DFT results

According to DFT (r2SCAN), U2Al3C4 in P63/mmc has a color coordinate L* of 69, a CIE a* of -4, a b* of 3 and a chroma C* of 5.
At the DFT (r2SCAN) level, La2Ga2Al5 in P4/mmm, No. 123 shows a color coordinate L* of 85, a CIE a* of -2, a b* of -1 and a chroma C* of 2.
According to DFT (r2SCAN), LaMg4Cu in Pmma, No. 51 has a color coordinate L* of 86, a CIE a* of -1, a b* of 2 and a chroma C* of 3.
At the DFT (r2SCAN) level, Ca4ScNb3N8 in R-3m, No. 166 shows a color coordinate L* of 57, a CIE a* of -7, a b* of -12 and a chroma C* of 14.
At the DFT (r2SCAN) level, Y3CBiN in P-3m1, No. 164 shows a color coordinate L* of 71, a CIE a* of 3, a b* of 7 and a chroma C* of 8.
At the DFT (r2SCAN) level, LaMg3In4 in P4/mmm, No. 123 shows a color coordinate L* of 88, a CIE a* of 1, a b* of 2 and a chroma C* of 3.
According to DFT (r2SCAN), MgPd3 in Pmmn, No. 59 has a color coordinate L* of 80, a CIE a* of -1, a b* of 3 and a chroma C* of 3.
At the DFT (r2SCAN) level, TiCoPt2 in I4/mmm shows a color coordinate L* of 81, a CIE a* of -1, a b* of -2 and a chroma C* of 2.
At the DFT (r2SCAN) level, Cr3GaC in Pm-3m, No. 221 shows a color coordinate L* of 76, a CIE a* of 1, a b* of 1 and a chroma C* of 2.
According to DFT (r2SCAN), CoIn3 in P42/mnm, No. 136 has a color coordinate L* of 78, a CIE a* of 1, a b* of -7 and a chroma C* of 7.
At the DFT (r2SCAN) level, Hf2Al4C5 in R-3m shows a color coordinate L* of 70, a CIE a* of -5, a b* of 23 and a chroma C* of 24.
According to DFT (r2SCAN), MgTiCuIn in P4mm, No. 99 has a color coordinate L* of 79, a CIE a* of 2, a b* of -1 and a chroma C* of 2.
At the DFT (r2SCAN) level, ScNb2Ru3 in P4/mmm, No. 123 shows a color coordinate L* of 79, a CIE a* of 1, a b* of -1 and a chroma C* of 1.
At the DFT (r2SCAN) level, LaCu13 in Fm-3c, No. 226 shows a color coordinate L* of 81, a CIE a* of 5, a b* of 0.00 and a chroma C* of 5.
According to DFT (r2SCAN), Mg2Pd8Zn in P4/mmm, No. 123 has a color coordinate L* of 81, a CIE a* of 0.00, a b* of 0.00 and a chroma C* of 1.
At the r²SCAN+rVV10 level, Ba2SrYS4 in P2/m, No. 10 shows a color coordinate L* of 32, a CIE a* of -4, a b* of -15 and a chroma C* of 15.
According to DFT (r2SCAN), Cr2CoB2 in P4/mbm, No. 127 has a color coordinate L* of 78, a CIE a* of -2, a b* of 4 and a chroma C* of 5.
According to DFT (r2SCAN), CaY2Al2 in P4/mbm, No. 127 has a color coordinate L* of 78, a CIE a* of 1, a b* of 16 and a chroma C* of 16.
At the DFT (r2SCAN) level, Nb2FeAu in P4/mmm, No. 123 shows a color coordinate L* of 81, a CIE a* of 0.00, a b* of 4 and a chroma C* of 4.
According to DFT (r2SCAN), Ca3GaSi3 in Imm2, No. 44 has a color coordinate L* of 66, a CIE a* of -3, a b* of -8 and a chroma C* of 9.
At the DFT (r2SCAN) level, SrCa2MgPd in P4/mmm shows a color coordinate L* of 83, a CIE a* of -1, a b* of 11 and a chroma C* of 11.
According to DFT (r2SCAN), Sc2Ni3Zn in P63/mmc has a color coordinate L* of 84, a CIE a* of 2, a b* of 7 and a chroma C* of 7.
According to DFT (r2SCAN), SrRh2Si in Pmmn has a color coordinate L* of 76, a CIE a* of 2, a b* of 6 and a chroma C* of 7.
According to DFT (r2SCAN), RhO2 in P42/mnm, No. 136 has a color coordinate L* of 58, a CIE a* of 0.00, a b* of -14 and a chroma C* of 14.
At the DFT (r2SCAN) level, TaNbV2Ni2 in Amm2, No. 38 shows a color coordinate L* of 82, a CIE a* of 1, a b* of 0.00 and a chroma C* of 1.
According to DFT (r2SCAN), La2PdCu in P21/m, No. 11 has a color coordinate L* of 76, a CIE a* of 0.00, a b* of 12 and a chroma C* of 12.
According to DFT (r2SCAN), MgTiIrGa in F-43m has a color coordinate L* of 75, a CIE a* of 12, a b* of 0.00 and a chroma C* of 12.
At the DFT (r2SCAN) level, Ti2MnSi2 in P4/mbm shows a color coordinate L* of 75, a CIE a* of 2, a b* of 0.00 and a chroma C* of 2.
At the DFT (r2SCAN) level, Ba2RhIrN2 in Pmmm, No. 47 shows a color coordinate L* of 69, a CIE a* of 4, a b* of 5 and a chroma C* of 7.
According to DFT (r2SCAN), Pt5AuZn4 in P4/mmm, No. 123 has a color coordinate L* of 81, a CIE a* of 0.00, a b* of 6 and a chroma C* of 6.
At the DFT (r2SCAN) level, CaNi4Ga4 in P42/nmc, No. 137 shows a color coordinate L* of 76, a CIE a* of 1, a b* of 9 and a chroma C* of 9.
At the DFT (r2SCAN) level, V5W4Zn in P4/mmm, No. 123 shows a color coordinate L* of 79, a CIE a* of 2, a b* of 2 and a chroma C* of 3.